zircon-type ZrSiO4, pair made of lanthanum incorporated on the zirconium sublattice and fluorine incorporated on the oxygen sublattice, charge 0, atom: O with 1 Si at 1.60 Å, 1 Zr at 2.17 Å and 1 La at 2.31 Å, 2.3 Å from the defect | PBEsol ΔSCF on r2SCAN geometries (remark: such values missed their lab check) | O 1s BE shift vs. pristine crystal -0.36 eV
gaseous GeMe(OMe)3, name: trimethoxy(methyl)germane | binary-encounter-Bethe (BEB) theory on G0W0 levels//ωB97X-D3(BJ) (remark: not checked against measurements) | Maxwellian EII rate coefficient at kT_e = 2 eV 3.2e-16 m³/s | Maxwellian EII rate coefficient at kT_e = 3 eV 3.1e-15 m³/s | Maxwellian EII rate coefficient at kT_e = 5 eV 2.3e-14 m³/s | Maxwellian EII rate coefficient at kT_e = 10 eV 1.3e-13 m³/s
the aqueous cleavage of the Si-N bond of Si(NH2)F2-N(SiH3)2 (a cluster model of silicon nitride) by H2F3⁻, 3 further explicit waters, etchant at 1 mol/L, associative path | ωB97M-V/C-PCM//B3LYP-D4 (remark: this method missed its lab check) | G_rel of the reactant complex (RC) at 25 °C, with the infinitely separated reactants set to zero 37.0 kJ mol⁻¹ | relative Gibbs energy of TS1 (Si-F bond forming and H transfer, 25 °C, separated reactants taken as zero) 41.6 kJ mol⁻¹ | free-energy difference at 25 °C (first intermediate, an adduct, minus separated reactants) 4.8 kJ mol⁻¹ | ΔG(separated reactants → adduct Int2) at 25 °C -23.4 kJ mol⁻¹ | Gibbs free energy of TS3 (Si–F bond formation with H transfer) relative to the separated reactants at 25 °C -10.4 kJ mol⁻¹ | free energy of adduct intermediate IM3 with respect to the isolated reactants at 25 °C -62.5 kJ mol⁻¹
ZnGaInO4 (space group P2/m, monoclinic), tungsten incorporated on the gallium sublattice, Ga and Zn ordered in rows, charge +2, spin 1/2, about Cs symmetry, nucleus: O with 1 W at 1.93 Å and 3 In at 2.29 to 2.32 Å, 1.93 Å from the atom with the most spin | DD-PBE0 on HSE06 geometries (remark: sensitive to the k-mesh) | isotropic ¹⁷O HFCC -2.01 MHz | ¹⁷O anisotropic HFCC A_aniso (A∥ = A_iso + 2A_aniso) -9.35 MHz | ¹⁷O nuclear quadrupole coupling e²Qq/h 1.27 MHz | net unpaired spin inside the atomic Voronoi polyhedron 0.062 electrons
vapor-phase conversion of SnCl2 and GeH3 into SnCl and GeH3Cl by an abstraction mechanism | ωB97M-V//ωB97X-D3(BJ) | Eckart tunneling correction factor for the highest transition state at 100 °C 1 | Eckart tunneling correction factor for the highest transition state at 200 °C 1 | Eckart tunneling correction factor for the highest transition state at 300 °C 1 | Eckart tunneling correction factor for the highest transition state at 400 °C 1
zincblende Si0.5Ge0.5, pair made of antimony incorporated on the silicon sublattice and phosphorus incorporated on the germanium sublattice, an ordered alloy, charge +1, spin 1/2, about C3v symmetry, nucleus: Ge with 3 Si at 2.38 to 2.39 Å and 1 Sb at 2.61 Å, 4.43 Å from the atom with the most spin, mean of 3 alike | DD-PBE0 on HSE06 geometries | net unpaired spin inside the atomic Voronoi polyhedron 0.043 electrons
non-crystalline In-Ga oxide of metal composition In:Ga = 1:1, O atom (bonded to 1 In and 2 Ga; 3.39 Å from the defect) at an O vacancy holding one H (charge -1; as H on metal; the missing O was bonded to 4 In; nearest metals In at 2.0 Å, In at 2.1 Å, In at 2.3 Å, In at 2.4 Å and In at 3.8 Å) | LAK on r2SCAN geometries (remark: such values missed their lab check; a learned potential made the glass; it may ionize in a larger cell; metals trap two of the electrons, and in HSE06 such forms are almost never as stable as charge +1) | oxygen-17 quadrupolar coupling C_Q 4.87 MHz
rhombohedral NbLiO3 (space group R3c, rhombohedral), molybdenum in an interstitial position | DFT (r2SCAN) (remark: the guest may have taken a host atom's site) | nearest-neighbour distance d_NN of Mo (neighbour: O), charge +2 2.05 Å
HfO2 (space group Pca21, orthorhombic), tungsten incorporated on the hafnium sublattice, charge -3, spin 1/2, about C1 symmetry, nucleus: Hf with 7 O at 2.05 to 2.25 Å, 3.62 Å from the atom with the most spin | hybrid DFT (HSE06) (remark: hardly checked against measurements for such a metal; the electron may be partly the host's own; the isotropic part lacks core polarization) | ¹⁷⁷Hf isotropic hyperfine parameter a_iso 10.2 MHz | ¹⁷⁷Hf dipolar HFC A_dip (A∥ = A_iso + 2A_dip) 0.34 MHz
zinc blende AlN with B on 4.17% of the cation sites and Y on 4.17% of the cation sites, stress-free, one quasi-random Al44B2Y2N48 cell | r2SCAN+rVV10 | effective coordination number of N 3.8 | d_mean(N), bond length 1.880 Å
TiB2 (space group P6/mmm, hexagonal), structure type AlB2, shear plane (10-10), shear direction [-12-10], other σ_ij = 0 | DFT (r2SCAN) (remark: this method missed its lab check) | theoretical shear strength at the first true-stress peak 64.6 GPa | theoretical shear strength normalised by the shear modulus 0.211
an O dangling bond (backed by two Hf) near the interface of amorphous HfO2 on monolayer MoS2, 1.2 Å into the amorphous HfO2 from interface 1, total charge 0, reaction: O-H → bare O + H on a nearby anion | RPBE + transition-state theory with a kT/h prefactor (remark: one path at one site in one model; the products have a lower arrangement; not checked against measurements) | log10(k_reverse [s⁻¹]) at 125 °C, incl. ZPE 10.9 | log10(k_reverse [s⁻¹]) at 400 °C, incl. ZPE 12.0
YF3(010) with a single extra YF3 formula unit, reaction Y(acac)* + F* + Sn(acac)2(g) → Y(acac)2* + SnF(acac)(g) at the added Y atom (originally bonded to 6 F), cell area 1.66 nm² | r2SCAN+rVV10 (remark: not checked against measurements) | ΔE_uptake of the ligand -0.21 eV
H2O on the cymene-covered Ru(10-15) surface (0.6 cymene nm⁻²), 1.69 nm² cell, cymene: p-cymene | rev-vdW-DF2 (remark: the search may have missed a lower arrangement of the layer) | q_ads (Bader) 0.00 e | work function change upon adsorption, ΔΦ 0.02 eV | harmonic ν_max of the adsorbate 3451 1/cm
W_i in CDO (SiCOH), CH3/Si = 2/3, q = 0, mean over supercells | HSE06 on r2SCAN geometries (remark: not checked against measurements; the glass is a bond-switching model; an electronic state is unsure; a saddle is unconfirmed; a lower path may be missing; charge or spin leaves the guest in some cells) | barrier to diffuse 10 Å from its lowest-energy site 5.61 eV
wurtzite AlN (space group P63mc, hexagonal), pair made of zinc incorporated on the aluminum sublattice and hafnium incorporated on the aluminum sublattice, ground-state configuration in each charge state | hybrid DFT (HSE06) (remark: not checked against measurements) | formation energy change ΔE_form of the defect in charge state 0 for a -1.5% hydrostatic change in cell volume 232 meV | formation energy change ΔE_form of the defect in charge state 0 for a +1.5% hydrostatic change in cell volume -226 meV | formation enthalpy change of the defect in charge state 0 with -2% equibiaxial strain in the (001) plane 552 meV | formation enthalpy change of the defect in charge state 0 with +2% equibiaxial strain in the (001) plane -566 meV | formation enthalpy change of the defect in charge state 0 with uniaxial loading along [100] to -1% strain, preferred orientation 95 meV | formation enthalpy change of the defect in charge state 0 with uniaxial loading along [100] to +1% strain, preferred orientation -104 meV
added Sb atom in a-Ni55W45, geometry-optimized from the largest cavities, site average | RPBE on r2SCAN geometries (remark: not checked against measurements; a learned potential made the glass) | insertion energy relative to bulk Sb 0.87 eV | solution energy at the transition state of the lowest-barrier hop (bulk Sb reference) 2.53 eV
amorphous In-Zn oxide (In:Zn = 5:1), O atom (neighbours In at 2.10 Å (which has 5 O), In at 2.11 Å (6 O), In at 2.15 Å (5 O)), defect-free, quenched sample 7, 1 eV broadening, energy scale calibrated to ZnO's measured peak | r2SCAN with a full core hole (remark: not checked against measurements; a learned potential made the glass) | O K-edge absorption cross section at the 1st of 3 peaks 0.95 Mb | O K-edge XANES peak height (absolute cross section, 2nd of 3 peaks) 0.76 Mb | O K-edge XANES peak cross-section (peak 3 of 3) 0.43 Mb
V_O near an interface of Hf0.5Zr0.5O2/SiO2/Si(001), 0.2 Å into the Si from interface 4, the lower (001) face of Si against SiO2, at a site bonded to 2 Si | DFT (r2SCAN) (remark: one site in one model; shallow levels aren't counted) | stable charge state throughout the Si band gap 0.00 e
hydroxylated monoclinic ZrO2(001), with 7.5 bridging OH per nm², reaction O-H* + ZnEt2 → O-ZnEt* + C2H6 (first ligand exchange), simulation cell of area 1.07 nm² | r2SCAN+rVV10 | energy of the slab's highest occupied state with respect to vacuum after reaction and desorption of any gaseous byproduct -5.93 eV | E_LUMO of the reacted slab vs. vacuum (any gas-phase product removed) -2.79 eV | Δμ_z per cell (z outward, surface after the step minus surface before, any gaseous product removed) -0.05 e Å
InAlP2:Mg (P-4m2, [Mg] = 3.4×10²⁰ cm⁻³, 3.12% of In sites), ordered alloy, periodic dopants in charge state q = 0, undoped lattice parameters from r2SCAN | DFT (r2SCAN) (remark: the same calculation in HSE06 missed its lab check) | spin-orbit correction to the optical mass of the rigid-band host at equal hole concentration 3 %
aqueous-phase scission of the scandium–nitrogen bond in ScCl2(H2O)-NHSc(OH)2(H2O) (a molecular model for ScN) by the F⁻ ion, 3 additional explicit water molecules, 1 M etchant, pathway in which the metal first binds the incoming group | ωB97M-V/SMD//B3LYP-D4 (remark: this method missed its lab check; the metal has fewer neighbors than in many solids, so may react far more easily than its film; the metal may hold too few waters; ωB97M-V's barriers on metals are below measured ones; forms with a further bridge, which can be much lower, were left out) | gas-phase electronic contribution to ΔG‡ at 25 °C -22.4 kJ mol⁻¹ | continuum solvation contribution to the Gibbs energy of activation at 25 °C 81.4 kJ mol⁻¹ | zero-point energy contribution to the Gibbs free energy of activation at 25 °C -0.7 kJ mol⁻¹ | thermal enthalpy contribution to ΔG‡ at 25 °C -4.3 kJ mol⁻¹ | -TΔS term in the Gibbs free energy barrier at 25 °C 9.2 kJ mol⁻¹
gaseous SnEtCl, name: chloro(ethyl)tin | binary-encounter-Bethe (BEB) theory on Hartree-Fock orbitals with an ωB97M-V threshold (remark: this method missed its lab check) | peak value of the total electron ionisation cross-section Q_ion 13.1 Å²
Rh (space group Fm-3m, cubic), W solute atom at the (111) surface, surface: vicinal (332) (unreconstructed), step: B (close-packed, triangular microfacet), terrace width: 12.3 Å, line density: 1 W/8.0 Å of step, site: substitutional W_Rh in the step edge | RPBE on rescaled PBEsol geometries | magnetic moment on the W atom 0.0 μB
amorphous In-Ga-Zn oxide (In:Ga:Zn = 1:3:2), Ga atom (bonded to 4 O; 3.92 Å from the defect) at an O vacancy (charge 0; the missing O was bonded to 1 In, 1 Ga and 2 Zn; nearest metals In at 1.5 Å, Zn at 1.8 Å, Ga at 2.0 Å, Zn at 2.5 Å and Ga at 3.6 Å) | HSE06 on r2SCAN geometries (remark: such values missed their lab check; a learned potential made the glass) | ⁷¹Ga quadrupole coupling constant (C_Q) 19.2 MHz
a-SiO2 with 4.1 surface OH sites per nm², band of the torsion of OH bonded to Si (mixed with the motion of the slab's own bonds; skeletal bend at Si bonded to four O; one mode per cell) at the reacting site before the step O-H* + (O)2Hf(NEtMe)2* → (O)3Hf(NEtMe)* + HNEtMe (earlier: Hf(NEtMe)4 binds at O-H and loses NEtMe as HNEtMe, then the grafted group loses NEtMe as HNEtMe to another O-H), simulation cell of 1.5 nm² | DFT (PBEsol) (remark: such values missed their lab check in r2SCAN+rVV10; one small patch, and a learned potential made the glass; less sure, as it couples to atoms that were held) | harmonic vibrational frequency 811 1/cm
Si3N4 (amorphous, surface F: 4.3 nm⁻², surface NH: 4.3 nm⁻²), etch step (*N)2(*NH)SiF + HF(g) + HF(g) → (*N)2SiF2···*NH2 + HF(g) (HF adding across the Si-N back bond (to *NH), with a second HF as the proton's relay), Si with F at 1.59 Å and N at 1.69, 1.80 and 1.84 Å in the initial state, 1.16 nm² per cell | HSE06-D3(BJ)//r2SCAN+rVV10 (remark: not checked against measurements; its edge-sharing tetrahedra may be unusually reactive; one patch of a glass that a learned potential made; one site of one small amorphous model; other bonds change too; the surface is metastable, as it has a lower form) | relative energy of the separated products (separated reactants = 0) -2.69 eV
gas-phase ligand exchange Cu(iPr-amd) + Al(N(CH3)2)3 → Cu(N(CH3)2) + Al(N(CH3)2)2(iPr-amd), iPr-amd: N,N'-diisopropylacetamidinate | PBE0-D3(BJ)//ωB97X-D3(BJ) (remark: not checked against measurements) | ΔH of reaction at 298 K -30.2 kJ mol⁻¹
wurtzite ZnO (space group P63mc, hexagonal), rhenium incorporated on the zinc sublattice, total magnetic moment 2 μB for q = +3 and 3 μB for q = +2 | HISS + one-dimensional multiphonon theory with HSE06 coupling (remark: from an extrapolated curve; near or past the s-wave limit, so it only shows fast capture; such values missed their lab check badly, and real capture can be far faster) | electron-capture cross section of the +3 charge state at 300 K, direct multiphonon process 9.2e-13 cm²
lone strontium adatom on suspended monolayer 1H-MoTe2 with a molybdenum monovacancy | rev-vdW-DF2 on r2SCAN+rVV10 geometries (remark: the same calculation in r2SCAN+rVV10 missed its lab check) | depth of the deepest binding site below the free-atom energy (positive if bound) 3.70 eV | energy at the penetration transition state, referenced to the free atom -1.42 eV | ΔE_min (ref. adatom on pristine sheet) -2.78 eV | energy at the top of the pass-through path measured from the adatom state on the pristine monolayer -0.49 eV
the aqueous oxidation of the Si-H bond of Si(OSiH3)(SiH3)2-H (a cluster model of silicon's native oxide) by ClO⁻, 3 further explicit waters, etchant at 1 mol/L, multistep oxidation | LC-ωPBE-D3(BJ)/SMD//B3LYP-D4 (remark: this method missed its lab check; no saddle was found, so a constrained structure stands in for it; in ωB97M-V/SMD it lies below a neighboring minimum, so is no barrier from that side) | first transition-state free energy referenced to the reactants at infinite separation (silicon–oxygen bond formation, 25 °C) 28.3 kJ mol⁻¹
bare a-Al2O3, C atom (bonded to 3 H and N; one of 2 alike) of intact adsorbed HNMe2, surface coverage 0.90 nm⁻² | HSE06 ΔSCF on r2SCAN+rVV10 geometries (remark: one small patch, and a learned potential made the glass) | binding energy E_b of the carbon 1s level with respect to the vacuum level of the surface without adsorbates (calibrated to one measured line) 292.35 eV